DFT results

crystal & symmetry & system & method & remark & result \\
\hline
SiI₂N(CH₃)₂ adsorbed on the Si-terminated NbSi₂(101̄2) surface & - & - & RPBE//rev-vdW-DF2 & the same calculation in rev-vdW-DF2 missed its lab check; some starts fell apart, so it may be short-lived & formation energy referenced to gas-phase CH₄, NH₃, SiH₄, HI and H₂ 0.44 eV \\
atomic Cl adsorbed on Si-terminated tetragonal MoSi2(112) precovered with 3.2 CH per nm² & - & periodic surface cell of 1.24 square nanometres & rev-vdW-DF2 & - & total net Bader charge summed over the adsorbate atoms -0.74 e; adsorption-induced work function change 0.27 eV; highest adsorbate normal-mode frequency (harmonic approximation) 303 cm⁻¹ \\
anion fragmentation (SnF(NH₂)₂⁻ → SnF(NH₂) + NH₂⁻, gas phase) & - & - & ωB97M-V//ωB97X-D3(BJ) & not checked against measurements & dissociation energy D_0 3.03 eV \\
amorphous SiO2 with 4.1 OH per nm² & - & N atom (in a molecule with no bond to the surface; bonded to 2 C and Si; accepting an H bond from O) of intact adsorbed trimethyl(pyrrolidino)silane, coverage 0.69 per nm² & r²SCAN+rVV10 & one small patch, and a learned potential made the glass; the surface is metastable, as it has a lower form; at best metastable, as a reacted form is lower & min. N-C bond distance 1.49 angstrom; longest N-C bond distance 1.50 angstrom; length of the N–Si bond 1.77 angstrom; acceptor···H separation in the H bond accepted from O–H 1.51 angstrom; vertical distance above the highest heavy atom of the adsorbate-free surface 0.6 angstrom \\
adsorbed CH₃ layer on Sc/Si-terminated ScSi(010) (lattice constants c < a < b) & - & periodic surface cell of 1.16 square nanometres & optB88-vdW//rev-vdW-DF2 & not checked against measurements; the surface itself rearranges; at best metastable in rev-vdW-DF2; the program warned about an electronic state & mean adsorption energy per adsorbate at 12.0 per nm² (negative values mean binding) -1.43 eV \\
unsaturated bond on a Ge atom bonded to three other Ge atoms, close to the interface of Al₂O₃ on Ge(001) & - & 0.6 Å into the Ge from interface 2, the lower (001) face of Ge against Al2O3, total charge 0, reaction: Ge• + H2 → Ge-H + H & RPBE & one path at one site in one model; the released atom ends up bonded, not free; an end point may not be fully relaxed; not checked against measurements & forward activation energy 1.59 eV \\
diamond cubic Si & Fd-3m & Al on Si's site next to interstitial O, charge +1, atom: Si with 1 O at 1.81 Å and 3 Si at 2.33 to 2.48 Å, 1.8 Å from the defect & HSE06 ΔSCF on r²SCAN geometries & such values missed their lab check; one k-point can split like atoms by about 0.3 eV; the frozen core may make Si's shifts 10 to 20% too large & binding-energy shift of the Si 2p photoemission peak from its position in the defect-free material 1.68 eV \\
amorphous In-Zn oxide (In:Zn = 1:1) & - & In atom (bonded to 6 O; 3.75 Å from the defect) at interstitial H (charge -1; as H on metal; nearest metals In at 1.8 Å, In at 2.0 Å, In at 2.9 Å, In at 2.9 Å and In at 3.0 Å) & r2SCAN meta-GGA & such values missed their lab check, which had only other elements; a learned potential made the glass; usually not the lowest form at this charge & ¹¹⁵In quadrupole coupling C_Q (eQV_zz/h) -132 MHz; EFG asymmetry parameter η 0.31 \\
initially bare Ge(100), with buckled dimers (p(2×2)), after adsorbing 12.5 H per nm² & - & 1.28 nm² cell & r²SCAN+rVV10 & a rebuilt layer, which a real surface needn't reach; this method missed its lab check on level shifts & highest occupied state of the slab relative to the vacuum level -4.91 eV; absolute conduction band edge energy of the slab (vacuum scale) -3.27 eV \\
Si2CN4 & Aea2 & Al on C's site & DD-RSH-CAM & - & shortest Al–N bond length, q = +3 1.88 angstrom; aluminum displacement from the lattice site in the +3 charge state 2.88 angstrom; shortest Al–N bond length, q = +1 1.75 angstrom; aluminum displacement from the lattice site in the +1 charge state 1.02 angstrom; shortest Al–N bond length, q = 0 1.66 angstrom; aluminum displacement from the lattice site in the 0 charge state 1.00 angstrom \\
gaseous BF2I & - & name: difluoroiodoborane & B2GP-PLYP-D3(BJ)//ωB97X-D3(BJ) & not checked against measurements & adiabatic electron affinity E_ea 0.29 eV; vertical electron detachment energy of the anion 1.92 eV \\
bare Mo(110) & - & MoO2Cl2 adsorbed on a full inhibitor layer of ethanol (bound by EtOH → C2H5O* + ½ H2; 5.9 per nm²), less one molecule per cell,, 1.54 nm² cell & r²SCAN+rVV10 & the reference layer relaxed to a lower form & shortest Mo_mol···Mo_surf contact 2.52 angstrom; shortest distance from the molecule's O to the surface's Mo 2.00 angstrom; height of the precursor's Mo relative to the undisturbed layer's topmost non-H atom -1.9 angstrom; net molecular charge in the adsorbed state (Bader partitioning) -1.97 e \\
BuPO3H2 adsorbed on bare TiN(100) & - & coverage 0.56 per nm², reacted: split into C4H10PO3 (on Ti) and H (on Ti), 1 O-H bond opened & rev-vdW-DF2 & the same calculation in r2SCAN+rVV10 missed its lab check; other products may be lower & energy of reactive adsorption from the gas phase, negative for exothermic adsorption -2.90 eV \\
gaseous Si(SiMe3)Cl2 & - & name: dichloro(trimethylsilyl)silicon & ωB97M-V without VV10//ωB97X-D3(BJ) & not checked against measurements & static isotropic electronic polarizability α_iso 18.5 Å3 \\
Ru(0001) with a quarter monolayer of atomic oxygen adsorbed at hcp hollows in a (2×2) arrangement & - & C atom (bonded to 3 H and B; C-B 1.61 Å; one of 2 alike) of intact adsorbed BMe3, adsorption density 0.99 nm⁻² & r²SCAN on r²SCAN+rVV10 geometries & - & C Bader charge (ground state) -0.57 e; final-state partial charge on C from Bader analysis, including the charge of the core hole -1.33 e; ΔN_Bader of the adsorbate (core-hole state minus ground state, overestimates charge transfer) 0.28; highest minus lowest initial-state C 1s core-level shift (CLS) among like atoms 0.07 eV \\
bare monoclinic HfO2(-111) & - & surface O atom (bonded to 2 Hf, and to Hf of the adsorbate; level with the adsorbate-free surface's top heavy atom) beside the adsorbed product of the step Hf(NEtMe)4 → Hf(NEtMe)3* + NEtMe*, coverage 0.76 per nm² & PBEsol ΔSCF on r²SCAN+rVV10 geometries & its lab check passed, but had no case like this; the product may have lower forms & O 1s core ionization energy (relative to the vacuum level of the surface with no adsorbate, calibrated using one experimental peak) 535.56 eV; O 1s BE shift from the substrate signal -0.09 eV \\
reaction Co(tmeda)Cl2* → CoCl2* + tmeda* on Co/Si-terminated CoSi(100) & - & tmeda: tetramethylethylenediamine & harmonic transition-state theory on optB88-vdW//rev-vdW-DF2 & the same calculation in rev-vdW-DF2 missed its lab check on barriers; no saddle, and the path may rise further & log10 k_fwd (s⁻¹) at 200 °C 12.5; log10 k_fwd (s⁻¹) at 300 °C 12.6; log10 k_fwd (s⁻¹) at 400 °C 12.7; lg(k_rev/s⁻¹) at 300 °C, site-normalised, unit coverages 11.1; log10 of the reactive sticking coefficient at 300 °C 0.0 \\
attack of HCl(aq) that breaks the Si–N bond of Si(NH₂)₃-NH₂ (a cluster representing silicon nitride) & - & 1 M pre-complexed etchant, +3 explicit H2O, direct reaction, no adduct formed & DLPNO-CCSD(T)/CBS//B3LYP-D4 plus ωB97M-V/SMD solvation & this method missed its lab check & Gibbs free energy of association of the separated reactants into the reactant complex at 25 °C -39.6 kJ mol⁻¹; Gibbs free energy of the transition state (Si–Cl formation, Si–N cleavage) relative to the separated reactants at 25 °C 9.0 kJ mol⁻¹; Gibbs free energy change from the separated reactants to the product complex at 25 °C -60.9 kJ mol⁻¹ \\
free pair of neutral magnesium and gold atoms & - & best candidate found for the electronic ground state & scalar-relativistic r²SCAN & - & energy of the HOMO with the atoms 2 Å apart -4.24 eV; energy of the HOMO with the atoms 2.2 Å apart -4.40 eV \\
corundum (Al₂O₃) & - & Al-site Sb, N↑ − N↓ equivalent to 1 μB at q = +1 and 0 μB at q = 0 & HSE06 hybrid DFT & one charge is never the lowest (negative U); such values missed their lab check & E(q = +1, R_eq of q = 0) − E(q = +1, R_eq of q = +1) 1.43 eV; Huang–Rhys factor in charge state +1, starting from the geometry of charge state 0 26; 1D effective phonon energy ħΩ, charge +1, +1/0 CCD 47 meV; E(q = 0, R_eq of q = +1) − E(q = 0, R_eq of q = 0) 1.56 eV; Huang–Rhys factor in charge state 0, starting from the geometry of charge state +1 28; 1D effective phonon energy ħΩ, charge 0, +1/0 CCD 47 meV \\
amorphous indium-zinc oxide (1:3 In:Zn) & - & O atom (bonded to 4 Zn; 3.09 Å from the defect) at an O vacancy holding one H (charge -1; as H on metal; the missing O was bonded to 4 Zn; nearest metals Zn at 1.3 Å, Zn at 1.7 Å, Zn at 1.7 Å, Zn at 2.8 Å and In at 3.3 Å) & HSE06 on r²SCAN geometries & such values missed their lab check; a learned potential made the glass; it may ionize in a larger cell; metals trap two of the electrons, and in HSE06 such forms are almost never as stable as charge +1; includes a lasting rearrangement of the glass & C_Q(¹⁷O) 2.13 MHz \\
the gas-phase dissociation InMe(iBu)⁺ → InMe + iBu⁺ (rearranged) & - & - & ωB97M-V//ωB97X-D3(BJ) & not checked against measurements & dissociation energy D_0 1.79 eV \\
the gas-phase dissociation EtNH2⁺ → CH2NH2⁺ + CH3 & - & parent molecule: ethylamine & ωB97M-V//ωB97X-D3(BJ) & not checked against measurements & dissociation energy D_0 0.99 eV \\
Ni₂Al₃ & P3̄m1, #164 & Cᵢ migration, rate-limiting transition state for 3D diffusion, C with 2 Ni and 3 Al neighbors & r2SCAN meta-GGA & - & Bader charge on C -1.91 e; QTAIM atomic basin volume of C 13.8 Å3 \\
the gas-phase reaction AlHBr2 → AlBr2 + H & - & - & a collision-limit estimate on r²SCAN-D4//PBE0-D3(BJ) & not checked against measurements & upper-bound log10 k(p→∞) at 200 °C, with k in s⁻¹ -19.5; upper-bound log10 k(p→∞) at 300 °C, with k in s⁻¹ -13.2; upper-bound log10 k(p→∞) at 400 °C, with k in s⁻¹ -8.7 \\
amorphous SiBCN network in which 8% of the atoms are hydrogen (simulation cell Si₂₈B₂₄N₅₄C₈H₁₀) & - & one NH3 molecule, single-cell bottleneck, center-to-nearest-atom distance 1.47 Å in the pristine glass, closest approach 1.93 Å between H and N & r²SCAN on r²SCAN+rVV10 geometries & not checked against measurements; the glass is a bond-switching model; for the intact gas, which may also react with the glass; the gas only turns or shifts at the saddle; counted from a lower form of the glass; a lower path may be missing & permeation energy barrier ΔE_perm (top of the easiest pathway through the glass, with the free gas as zero) 2.71 eV; energy barrier for diffusion along the easiest path through the glass (highest point minus lowest-energy site) 3.64 eV \\
gas-phase dissociative ionization e⁻ + Hacnac → acnac⁺ (rearranged) + H + 2 e⁻ & - & parent molecule: 4-methylamino-3-penten-2-one, acnac: the neutral radical of the 4-methylamino-3-penten-2-onato ligand & CCSD(T)//ωB97X-D3(BJ) & - & reaction threshold energy from thermochemistry at 0 K 10.13 eV \\
electron-attachment-induced fragmentation of gaseous W(NO) into NO⁻ and a neutral tungsten atom & - & - & r²SCAN-D4//ωB97X-D3(BJ) & not checked against measurements; a ground state's spin is unsure & reaction threshold energy from thermochemistry at 0 K 3.06 eV \\
gas-phase EI fragmentation pathway AlCl(SH) + e⁻ → [AlCl]⁺ + SH + 2e⁻ & - & - & CCSD(T)//ωB97X-D3(BJ) & not checked against measurements & reaction threshold energy from thermochemistry at 0 K 11.22 eV \\
MgAl2O4 spinel & Fd-3m & C on O's site & r2SCAN meta-GGA & the spin is unsure; this charge state isn't settled & on-site magnetic moment of C in the +3 charge state, integrated over the PAW sphere 0.41 μ_B; on-site magnetic moment of C in the +1 charge state, integrated over the PAW sphere 1.24 μ_B; on-site magnetic moment of C in the 0 charge state, integrated over the PAW sphere 0.79 μ_B; on-site magnetic moment of C in the -1 charge state, integrated over the PAW sphere 0.39 μ_B \\
amorphous In-Ga-Zn oxide (In:Ga:Zn = 4:1:1) & - & In atom (bonded to 5 O; to 6 O without the defect; 2.77 Å from the defect) at an O vacancy (charge +2; the missing O was bonded to 3 In and 1 Ga; nearest metals Ga at 1.6 Å, In at 2.1 Å, In at 2.5 Å, In at 2.8 Å and In at 3.3 Å) & r2SCAN meta-GGA & such values missed their lab check, which had only other elements; a learned potential made the glass & ¹¹⁵In quadrupole coupling C_Q (eQV_zz/h) -123 MHz; EFG asymmetry parameter η 0.59 \\
amorphous InGaZnO4 of low density (4.75 g/cm³) & - & O atom (bonded to 1 In and 2 Zn; 2.81 Å from the defect) at an O vacancy holding one H (charge -1; as H on metal; the missing O was bonded to 2 Ga and 1 Zn; nearest metals Zn at 1.7 Å, Ga at 1.7 Å, Ga at 2.9 Å, Ga at 3.5 Å and In at 3.8 Å) & LAK on r²SCAN geometries & such values missed their lab check; a learned potential made the glass; metals trap two of the electrons, and in HSE06 such forms are almost never as stable as charge +1 & C_Q(¹⁷O) 5.23 MHz \\